First-principles data

According to r²SCAN+D3(BJ), a sheet of HfSn2S5Se in Cm (2 layers) (remark: doubtful) has an ionization energy of 6.66 eV.
At the LDA level, GaVC2 in R3m, No. 160 shows a hole mass (harmonic mean over directions) of 0.810 m_e.
At the optB88-vdW level, Li2AuGa in F-43m, No. 216 (remark: doubtful: it includes the strain energy of another functional's geometry) shows a formation energy of -0.54 eV per atom.
At the PBEsol level, the K4ZnCSe(11-20) surface in R3m, No. 160 (slab thickness = 5.5 Å) shows an electron affinity of 0.86 eV.
At the MACE-MPA-0 (machine-learned potential) level, a neutral native zirconium interstitial in NbZrO4 in P-4m2, No. 115 (24 atoms per supercell, pure elements as reference) shows a formation energy of 1.94 eV.
According to r²SCAN, AcH2 in Fm-3m has a lattice constant a of 5.919 Å, a density of 7.336 g/cm³, a mean distance to the nearest neighbour of 2.563 Å and a shortest distance between two atoms of 2.563 Å. Experimentally, it has a = 5.67 Å (CaF2 type, hydrogen content uncertain, AcH2+x, X-ray diffraction) and a density of 8.35 g/cm³ (298 K).
According to PBE, Mg6As2BiSb in Fmm2 has a bulk modulus of 38 GPa.
According to SCAN, the 3R-copper indium oxide(10-10) surface (slab thickness = 3.8 Å) (remark: doubtful: it includes the strain energy of another functional's geometry) has a surface energy of 1.48 J/m².
At the SevenNet-l3i5 (machine-learned potential) level, Ga5AlSiAs5 in R3, No. 146 (dopants far apart) shows an interaction energy of the pair (negative for attraction) of 0.024 eV.
At the RPBE level, the baddeleyite-type hafnium dioxide(0 1 0) surface (slab thickness = 10.4 Å) (remark: doubtful: it includes the strain energy of another functional's geometry) shows a surface energy of 2.25 J/m².
According to PBE, a tellurium dopant on a bromine site in cubic antiperovskite trisodium oxybromide (1 out of 8) has a substitution energy of 2.35 eV.
At the HSEsol level, the CrPtTe2(10-10) surface in P-3m1, No. 164 (slab thickness = 10.9 Å) shows a computed band gap of 0.00 eV.